Computed values

Compound	Symmetry	Theory	Result
Ca3 F2 Pb1	Cmcm	r2SCAN shifted to the HSE06 gap	calculated absorption threshold measured from the band-gap energy 0.06 eV; absorption threshold for vertical transitions at α = 10 μm⁻¹ 1.67 eV; direct absorption coefficient at 589 nm 64 per μm; η_max of an ideal 0.5 μm thick solar cell (direct transitions only) 31.2 %
LaCuZnGe2	I-4m2	DFT (r2SCAN)	position of the reflectivity dip 560 nm; R at the reflectance dip 51 %
Fr1 Na2 P1 S4	I-42m	r2SCAN with spin–orbit coupling	SOC-induced valence-band spin splitting 3 meV; spin-splitting coefficient α_VB 0.07 eV Å; spin-splitting energy ΔE (CB) 0.00 meV
Fe4 Si2 Ti1	P42/mnm	DFT (r2SCAN)	theoretical density 6.13 g/cm^3
Os3 Pa1 Sc2	P-3m1	DFT (r2SCAN)	lightness in the CIE L*a*b* color space 78; a* -1; CIE 1976 b* coordinate 0.00; C* 1
La1 Pd5 Sn2	Immm	DFT (r2SCAN)	Sn 5s orbital occupancy per atom 1.4; normalized first moment of the occupied Sn 5s projected density of states about E_F -7.76 eV; Sn 5p orbital occupancy per atom 2.5; normalized first moment of the occupied Sn 5p projected density of states about E_F -3.34 eV
Ba2 O32 Ta15	R-3	DFT (r2SCAN)	Ba 5p orbital occupancy per atom 5.9; normalized first moment of the occupied Ba 5p projected density of states about E_F -14.44 eV; Ta 5d orbital occupancy per atom 2.7; normalized first moment of the occupied Ta 5d projected density of states about E_F -6.00 eV; O 2p orbital occupancy per atom 4.9; normalized first moment of the occupied O 2p projected density of states about E_F -6.37 eV
MgNbRu2	P4/mmm	DFT (r2SCAN)	Nb 4d orbital occupancy per atom 4.1; normalized first moment of the occupied Nb 4d projected density of states about E_F -2.88 eV; Ru 4d orbital occupancy per atom 7.6; normalized first moment of the occupied Ru 4d projected density of states about E_F -2.16 eV
In8 La3 Mg3	Immm	DFT (r2SCAN)	optical absorption per unit volume of a small spherical particle in water between 400 and 700 nm 12 μm²/μm³; optical absorption per unit volume of a small spherical particle in water between 700 and 1350 nm 4.2 μm²/μm³
Br2 I4 Pt1 Rb2	I4/mmm	hybrid DFT (HSE06)	calculated smallest valence-to-conduction band separation at the same k-point 1.15 eV; calculated band gap including spin-orbit coupling 0.97 eV; calculated SOC-corrected minimum direct gap 1.19 eV
kotoite-type Ni3(BO3)2	-	r2SCAN+U	compression modulus 168 GPa
Cl8 Co2 Cs1 Tl1	P-1	r2SCAN+U+rVV10	volume 30 Å³/atom